Computed values

| Formula | System | Functional | Remark | Result |
|---|---|---|---|---|
| a-HfO2 with a surface OH coverage of 6.7 per nm² | reaction [C6H6N]* + GaCl3 → Cl* + [C6H6N]GaCl2 at a full inhibitor layer of aniline (bound by aniline + OH* → C6H6N* + H2O; 4.2 per nm²), less one molecule per cell,, simulation cell cross-section 1.19 nm² | r2SCAN+rVV10 | not checked against measurements; one patch of a glass that a learned potential made | ΔEr for non-interacting reactants going to non-interacting products 0.01 eV |
| a-SiO2 with a surface OH coverage of 4.1 per nm² | reaction RuCpEt(CO)2 → Ru(C5H5)Et(CO)* + CO (RuCpEt(CO)2 = dicarbonyl(cyclopentadienyl)(ethyl)ruthenium) at a full inhibitor layer of bis(dimethylamino)dimethylsilane (bound by SiMe2(NMe2)2 + H* → SiC4H12N* + C2H7N; 2.1 per nm²), less one molecule per cell,, simulation cell cross-section 1.45 nm² | r2SCAN+rVV10 | not checked against measurements; a product has no bond to the surface, and might desorb; one patch of a glass that a learned potential made; the reference layer relaxed to a lower form; the slab has a lower form | ΔE, separated reactants → adsorbed products 1.50 eV; ΔEr for non-interacting reactants going to non-interacting products 1.98 eV |
| bare TiN(100) surface | reaction Ru(tmm)(CO)3 → Ru(tmm)(CO)2* + CO* (Ru(tmm)(CO)3 = tricarbonyl(trimethylenemethane)ruthenium) at a full inhibitor layer of iodoethane (bound by EtI → C2H5* + I*; 1.7 per nm²), less one molecule per cell,, simulation cell cross-section 1.78 nm² | optB88-vdW//r2SCAN+rVV10 | not checked against measurements | ΔE, separated reactants → adsorbed products -1.60 eV |
| bare ruthenium(0001) | reaction Ru(tmm)(CO)3 → C7H5O3Ru* + H* (by C-H scission; Ru(tmm)(CO)3 = tricarbonyl(trimethylenemethane)ruthenium) at a full inhibitor layer of imidazole (bound by imidazole → C3H3N2* + ½ H2; 4.4 per nm²), less one molecule per cell,, simulation cell cross-section 1.57 nm² | rev-vdW-DF2//r2SCAN+rVV10 | not checked against measurements | ΔE, separated reactants → adsorbed products -0.63 eV |
| bare W(110) | reaction C2H5S* + H2 → C2H6S + H* at a full inhibitor layer of diethyl sulfide (bound by Et2S → C2H5S* + C2H5*; 2.7 per nm²), 1.48 nm² cell | RPBE//r2SCAN+rVV10 | r2SCAN+rVV10 missed its lab check on layers' densities and losses; the reference surface relaxed to a lower form | ΔEr for non-interacting reactants going to non-interacting products 0.76 eV |